## monoclinic Mg3CuS3Se (Cm), lattice parameters set to Mg3CdS3Se values
GGA-PBEsol results
remark: without LO-TO splitting
highest Γ-point phonon frequency: 319 cm-1

## tetragonal NaCuC2 (P4/mmm)
mBJ results
effective mass of electrons: 0.43 m_0

## orthorhombic sodium metaborate (NaBO2) (Cmc21), +3% [010] uniaxial strain
r²SCAN results
remark: without LO-TO splitting
highest Γ-point phonon frequency: 1460 cm-1

## tetragonal YMoGe (P4/nmm), lattice parameters set to YTaGe values
r²SCAN results
DOS within ~0.2 eV of EF: 0.723 states/eV per atom
spin polarization near the Fermi level: -40.29 %
maximum spin magnetic moment on a single atom: 0.193 μB

## Sc4GaAs5 (Imm2)
AM05 results
harmonic mean of the directional hole effective masses: 1.126 m_0

## MgY2ScN (P4/mmm)
HSE results
DOS within ~0.2 eV of EF: 0.434 states/eV per atom
Voigt–Reuss–Hill shear modulus: 60.04 GPa
Hill-averaged Young's modulus: 145.0 GPa
elastic tensor component C11: 148.4 GPa
elastic tensor component C12: 26.13 GPa
elastic tensor component C13: 61.77 GPa

## ZrVI6 (P-31m), at 8 GPa
PBEsol0 results
remark: not the ground state
magnetization M: 0.38 Bohr magnetons per atom

## rhombohedral Ti2YS (R3m), lattice parameters set to Ti2InS values
r²SCAN results
lowest optical phonon frequency at Γ (imaginary shown as negative): 80.95 cm-1

## wurtzite cadmium telluride (P63mc), [0001] axis strained by +1%, remaining dimensions unchanged
bond-order (force field) results
lowest optical phonon frequency at Γ (imaginary shown as negative): 46.63 cm-1

## Pd5AuAg2 (P2/m)
DFT-LDA results
cell volume per atom: 14.8 A^3/atom

## PtZnGe4N4 (P42/mcm)
HSE results
remark: without LO-TO splitting
highest Γ-point phonon frequency: 1180 cm-1

## cubic HfAuAl (F-43m)
GGA-PBEsol results
isotropic Poisson ratio (VRH): 0.297
aggregate compressional wave velocity VP: 4.441 km/s
vt (polycrystal): 2.386 km/s
ΘD (elastic): 291.7 K

## trigonal Sr3Se2Te (P-3m1)
PET-OMAD-S (machine-learned potential) results
remark: without LO-TO splitting
highest Γ-point phonon frequency: 175 cm-1

## monoclinic WMoGeSi3 (Cm)
HSE results
cell volume per atom: 13.7 A^3/atom

## trigonal Zr3S3Se2Te (P3m1), ε_biax = -1.6% in the (0001) plane
rVV10 results
cell volume per atom: 24.7 A^3/atom

## cubic YAg4Al (F-43m), lattice parameters set to YAg4In values
GGA-PBEsol results
remark: doubtful
electron-phonon interaction constant lambda: 0.187
mean free path of electrons at 300 K: 32.56 nm

## hexagonal SrCuSi (P-6m2), lattice parameters set to SrGaSi values
r2SCAN+D3(BJ) results
DOS within ~0.2 eV of EF: 0.580 states/eV per atom
Fermi-surface average of vF: 5.074 10⁵ m/s

## trigonal Ir2Si3 (P-3m1)
OFR2 results
cell volume per atom: 14.5 A^3/atom

## trigonal Hf3NbGa2N2 (P3m1)
AM05 results
DOS within ~0.2 eV of EF: 0.436 states/eV per atom

## tetragonal IrTaO4 (I41md)
r²SCAN results
lowest optical phonon frequency at Γ (imaginary shown as negative): 116.4 cm-1

## hexagonal YMnPb (P63/mmc), lattice parameters set to ScMnPb values
r2SCAN+rVV10 results
DOS within ~0.2 eV of EF: 0.715 states/eV per atom
spin polarization near the Fermi level: -44.36 %
maximum spin magnetic moment on a single atom: 3.834 μB

## trigonal Pd2In3 (P-3m1)
SCAN results
cell volume per atom: 19.7 A^3/atom

## VSe2 (R-3m), on the lattice of TaSe2
r2SCAN+D3(BJ) results
DOS within ~0.2 eV of EF: 0.527 states/eV per atom
Fermi-surface average of vF: 1.656 10⁵ m/s
spin polarization near the Fermi level: 84.91 %
maximum spin magnetic moment on a single atom: 1.364 μB

## orthorhombic Hf2ZrTiO8 (Cmm2)
HSE results
calculated band gap: 4.23 eV

## orthorhombic HfGeSi2O8 (Immm)
PET-OMAD-S (machine-learned potential) results
cell volume per atom: 9.4 A^3/atom

## tetragonal PbSiO4 (I-4)
HSE12 results
calculated band gap: 4.12 eV

## TiAg5 (P4/mmm), on the lattice of ZrAg5
PBEsol+DMFT results
calculated band gap: 0.00 eV

## trigonal TiNbNi2Zn2 (P-3m1), [1-100] axis strained by +2%, remaining dimensions unchanged
GGA-PBEsol results
remark: without LO-TO splitting
highest Γ-point phonon frequency: 314 cm-1

## tetragonal KRb2TeF (P4/mmm)
SevenNet-l3i5 (machine-learned potential) results
remark: without LO-TO splitting
highest Γ-point phonon frequency: 166 cm-1

## Cs2KAlCl6 (Fm-3m)
r²SCAN results
cell volume per atom: 30.1 A^3/atom

## MnCo2Al (Fm-3m)
HSE results
remark: doubtful
lowest optical phonon frequency at Γ (imaginary shown as negative): 182.0 cm-1

## monoclinic Li2YInSeS3 (Pm)
vdW-DF-cx results
cell volume per atom: 20.1 A^3/atom